| Formula | Space group | Case | Method | Remark | Result |
|---|---|---|---|---|---|
| monoclinic hafnia | P21/c, #14 | Sn_Hf-Ca_Hf complex, charge -1, spin 1/2, about C1 symmetry, nucleus: O with 1 Sn at 2.00 Å, 1 Hf at 2.09 Å, 1 O at 2.16 Å and 1 Ca at 2.44 Å, with the most spin | HSE06 | this charge is never the stable one; the sign means little, as η is near 1 | ¹⁷O quadrupolar coupling constant C_Q 7.56 MHz; quadrupolar asymmetry parameter η_Q 0.94 |
| alpha-Al2O3 | R-3c | Ca on Al's site next to Mg on Al's site, charge -1, spin 1/2, about C1 symmetry, nucleus: O with 3 Al at 1.85 to 1.97 Å and 1 Mg at 2.21 Å, 2.16 Å from the atom with the most spin | r2SCAN on HSE06 geometries | - | ¹⁷O quadrupolar coupling constant C_Q -6.24 MHz; atomic spin population (Voronoi partitioning) 0.408 electrons |